- HfPt8(100) surface in I4/mmm, No. 139, 8.4 Å thick film: PET-MAD-S 1.6 (machine-learned potential) γ_surf 2.23 J m⁻²
- ScTi2Zn6 in P6/mmm, (10-10) surface, 12.7 Å film: hybrid DFT (HSE06) (remark: doubtful: it includes the strain energy of another functional's geometry) γ_surf 1.67 J m⁻²
- AlNiP(110) surface in F-43m, No. 216, 7.7 Å thick film: DFT (r2SCAN) γ_surf 1.17 J m⁻²
- L12 YPd3 in Pm-3m, (111) surface, 9.4 Å film: hybrid DFT (HSE06) (remark: doubtful: it includes the strain energy of another functional's geometry) γ_surf 1.42 J m⁻²
- MgAg2SiS4 in I-42m, (100) surface, 5.5 Å film: hybrid DFT (HSE06) γ_surf 0.29 J m⁻²
- Ru3Sb2Ti2(11-20) surface in R3m, No. 160, 10.9 Å thick film: r2SCAN+SOC (remark: doubtful: it includes the strain energy of another functional's geometry) γ_surf 1.81 J m⁻²
- Ba2Zn(101) surface in I4/mcm, No. 140, 13.7 Å thick film: optPBE-vdW (remark: doubtful: it includes the strain energy of another functional's geometry) γ_surf 0.43 J m⁻²
- K2PdNiH6 in P-3m1, (11-20) surface, 8.4 Å film: DFT (r2SCAN) γ_surf 0.38 J m⁻²
- Li4OBr2 in I4/mmm, (100) surface, 7.8 Å film: hybrid DFT (HSE06) γ_surf 0.34 J m⁻²
- rhombohedral BaBiO3(11-20) surface, 9.3 Å thick film: DFT (PBEsol) γ_surf 0.61 J m⁻²
- η-Mn3N2(110) surface, 7.9 Å thick film: DFT (r2SCAN) (remark: not the ground state) γ_surf 1.01 J m⁻²
- ZnHfN2 in R-3m, (11-20) surface, 9.9 Å film: DFT (PBEsol) γ_surf 1.33 J m⁻²
- BaHg2 in Imma, (110) surface, 10.8 Å film: hybrid DFT (HSE06) (remark: doubtful: it includes the strain energy of another functional's geometry) γ_surf 0.50 J m⁻²
- Au3V(110) surface in P4/nmm, No. 129, 6.6 Å thick film: DFT (PBEsol) γ_surf 1.40 J m⁻²
- CuHfNi2(100) surface in I4/mmm, No. 139, 5.6 Å thick film: HISS+SOC (remark: doubtful: it includes the strain energy of another functional's geometry) γ_surf 2.29 J m⁻²
- SiTiZr(001) surface in I4/mmm, No. 139, 22.0 Å thick film: r2SCAN+SOC γ_surf 1.83 J m⁻²
- BaBi2Zn2(100) surface in I4/mmm, No. 139, 5.0 Å thick film: hybrid DFT (HSE06) (remark: doubtful: it includes the strain energy of another functional's geometry) γ_surf 0.46 J m⁻²
- Br3ClGeRb2(100) surface in Immm, No. 71, 12.9 Å thick film: rMS-RPBEl (remark: doubtful: it includes the strain energy of another functional's geometry) γ_surf 0.11 J m⁻²
- Au4Ni(100) surface in I4/m, No. 87, 9.5 Å thick film: MACE-MPA-0 (machine-learned potential) γ_surf 1.14 J m⁻²
- N2Te3Y4(010) surface in C2/m, No. 12, 6.1 Å thick film: DFT (PBEsol) γ_surf 0.99 J m⁻²
- Zn2ZrGe2 in Cmcm, (001) surface, 5.7 Å film: DFT (PBEsol) γ_surf 1.47 J m⁻²
- ScInMnSe3 in Cmcm, (110) surface, 11.1 Å film: DFT (PBEsol) (remark: not the ground state) γ_surf 0.52 J m⁻²
- CsO(110) surface in Cmce, No. 64, 8.0 Å thick film: DFT (PBEsol) γ_surf 0.22 J m⁻²
- Ag2S3Te(010) surface in Cc, No. 9, 17.0 Å thick film: DFT (PBEsol) γ_surf 0.31 J m⁻²
- AuInSc(10-10) surface in P-62m, No. 189, 4.4 Å thick film: r2SCAN+SOC (remark: doubtful: it includes the strain energy of another functional's geometry) γ_surf 1.27 J m⁻²
- CsNaCd2Sb2 in P-3m1, (11-20) surface, 9.7 Å film: DFT (LDA) (remark: doubtful: it includes the strain energy of another functional's geometry) γ_surf 0.36 J m⁻²
- Ge2Sb2SeTe4(010) surface in Cm, No. 8, 11.8 Å thick film: DFT (r2SCAN) γ_surf 0.10 J m⁻²
- WMoCr in P3m1, (11-20) surface, 6.5 Å film: hybrid DFT (HSE06) (remark: doubtful: it includes the strain energy of another functional's geometry) γ_surf 3.67 J m⁻²
- S2SeZn3(10-10) surface in P31m, No. 157, 11.5 Å thick film: DFT (PBEsol) γ_surf 0.41 J m⁻²
- In5P2As3 in C2, (100) surface, 19.0 Å film: r2SCAN+SOC (remark: doubtful: it includes the strain energy of another functional's geometry) γ_surf 0.93 J m⁻²
- Hf2IrSi2 in Immm, (100) surface, 3.8 Å film: PET-MAD-S 1.6 (machine-learned potential) γ_surf 2.60 J m⁻²
- trirutile O6Ta2V(100) surface, 9.5 Å thick film: PET-OMat-S (machine-learned potential) (remark: not the ground state) γ_surf 1.07 J m⁻²